Calculated properties

a Ge dangling bond (backed by two O and one Ge) near the interface of GeO2 on Ge(001) (model 2), 1.1 Å into the amorphous GeO2 from interface 1, total charge 0, reaction: Ge• + HCl → Ge-Cl + H; LC-ωPBE (remark: one path at one site in one model; the released atom ends up bonded, not free; may include a change elsewhere in the stack; the start is hardly a minimum; not checked against measurements); formation energy of the initial state from the neutral dangling bond and gas-phase HCl: 0.68 eV